Computed values

According to rev-vdW-DF2, the reaction Al(CH3CH(CH2)CH3)2(iPr-amd)* → Al(CH3CH(CH2)CH3)(iPr-amd)* + CH3CH(CH2)CH3* on Al-terminated NiAl(100) (iPr-amd: N,N'-diisopropylacetamidinate) (remark: this method missed its lab check) has an activation energy from the adsorbed reactant of 0.56 eV and an ETS − E(gas-phase reactant) of -1.50 eV.
At the r²SCAN+rVV10//rev-vdW-DF2 level, the reaction Ni(acac)2* → Ni(CH3C(O)CHC(CH2)O)(acac)* + H* on Ni/Si-terminated NiSi(111) precovered with 3.9 CH3 per nm² (1.54 nm² cell, acac: acetylacetonate) (remark: the same calculation in rev-vdW-DF2 missed its lab check on clean surfaces' barriers) shows an activation energy from the adsorbed reactant of 1.23 eV.